First-principles data

Formula; System; Method; Remark; Franck–Condon shift dFC in charge state -1, from the geometry of charge state -2 [eV]; Huang–Rhys factor in charge state -1, starting from the geometry of charge state -2; Effective vibrational quantum ħΩ at charge -1 along the generalized coordinate Q between charge states -1 and -2 [meV]; Franck–Condon shift dFC in charge state -2, from the geometry of charge state -1 [eV]; Huang–Rhys factor in charge state -2, starting from the geometry of charge state -1; Effective vibrational quantum ħΩ at charge -2 along the generalized coordinate Q between charge states -1 and -2 [meV]
corundum (alumina); Na_{Al} center, spin-polarized, total moment 1 μB at charge state -1 and 0 μB at charge state -2; r2SCAN meta-GGA; "less sure for a partly filled level; such values missed their lab check"; 0.56; 6.3; 62; 0.64; 6.9; 74